Computed values

DD-PBE0 on HSE06 geometries gives interstitial N next to interstitial N in monoclinic HfO2 (P21/c) (charge -1, spin 1/2, about Ci symmetry, nucleus: O with 4 Hf at 2.13 to 2.24 Å, 3.97 Å from the atom with the most spin, mean of 2 alike) an isotropic ¹⁷O hyperfine coupling a of -2.92 MHz, an axial ¹⁷O hyperfine coupling b (A∥ = a + 2b) of -1.14 MHz, a quadrupole coupling eQVzz/h of ¹⁷O of 0.57 MHz and a net spin on the atom (in its Voronoi cell) of 0.007 electrons.

r²SCAN on HSE06 geometries gives Nb on Si's site in α-quartz SiO2 (P3221) (charge 0, spin 1/2, about C2 symmetry, nucleus: O with 1 Si at 1.61 Å and 1 Nb at 1.90 Å, 1.9 Å from the atom with the most spin, mean of 2 alike) (remark: in a test radical the isotropic part was over 25% off the all-electron value) an isotropic ¹⁷O hyperfine coupling a of 0.05 MHz and an axial ¹⁷O hyperfine coupling b (A∥ = a + 2b) of -6.25 MHz.